Calculated properties

[AFQMC] KGeP [R3m]: atomisation energy per atom = 3.142 eV atom⁻¹
[AFQMC] SrPb2As2 [No. 164]: atomisation energy per atom = 3.173 eV atom⁻¹
[AFQMC] Ca2SF2 [No. 164]: atomisation energy per atom = 5.144 eV atom⁻¹
[AFQMC] AlAsS4 [No. 82]: atomisation energy per atom = 3.664 eV atom⁻¹
[AFQMC] Ga2CS [No. 115]: atomisation energy per atom = 4.353 eV atom⁻¹
[AFQMC] SrCa2As2 [No. 164]: atomisation energy per atom = 3.535 eV atom⁻¹
[AFQMC] InAlSbAs [No. 156]: atomisation energy per atom = 3.319 eV atom⁻¹
[AFQMC] SiF4 (tetrafluorosilane) [No. 217]: atomisation energy per atom = 5.042 eV atom⁻¹
[AFQMC] COTe [No. 160]: atomisation energy per atom = 4.335 eV atom⁻¹
[AFQMC] LiAlS2 (lithium aluminum disulfide) [No. 166]: atomisation energy per atom = 4.074 eV atom⁻¹
[AFQMC] PbS [Cmcm]: atomisation energy per atom = 3.756 eV atom⁻¹; vs lab value: PbS (NaCl type, Fm-3m): cohesive energy = 135.9 kcal/mol
[AFQMC] Rb2ZnH4 [No. 139]: atomisation energy per atom = 1.931 eV atom⁻¹
[AFQMC] LiCaBN2 [No. 119]: atomisation energy per atom = 4.887 eV atom⁻¹
[AFQMC] SnGe5N8 [No. 216]: atomisation energy per atom = 4.473 eV atom⁻¹